compound & space group & system & theory & result & measured \\
\hline
ZrHf3O8 & C2/m & - & MACE-MPA-0 (machine-learned potential) & formation energy -3.65 eV/atom & - \\
tetragonal ordered CuIn$_{0.5}$Ga$_{0.5}$Se$_2$ & I-4, tetragonal & - & PBE+D3 & computed gap between filled and empty levels 0.023 eV & - \\
trigonal AlGa$_2$N$_3$ & P3m1, trigonal & neutral Ga$_{i}$, 36-atom cell & PBE & net spin moment of the cell 0.998 μB; largest spin moment on one atom 0.228 μB & - \\
rhombohedral Mo$_3$CP$_2$ & R32, rhombohedral & - & r2SCAN & density of states within about 0.2 eV of the Fermi level 0.433 states/eV per atom & - \\
monoclinic VZrHfTe$_6$ & Cm, monoclinic & isolated sheet, 2 layers & r2SCAN & net magnetic moment 0.20 μB/atom & - \\
Cd2MgSe3 & I-4m2 & - & PBEsol & volume 27.5 Å³/atom & - \\
HfZr3TiN5 & R3m & - & PET-MAD-S 1.6 (machine-learned potential) & elastic constant C44 173.1 GPa; Poisson's ratio (Hill average) 0.238 & - \\
alpha-Ti & P63/mmc & (0001) surface, 9.2 Å film & PET-MAD-S 1.6 (machine-learned potential) & surface energy 2.19 J/m2 & Ti (P63/mmc): mean surface energy = 1.7 J/m² \\